* GaN–Nb0.9Ga0.1O2.4 interface: dielectric-dependent PBE0 (remark: a learned potential made the glass) computed insulator band gap 5.409 eV
* 2D heterostructure Bi2Te2Se/SnSe2: r²SCAN+rVV10 binding energy per unit area 13.48 meV/Å^2, interlayer separation 3.543 Å, interfacial dipole shift -0.082 eV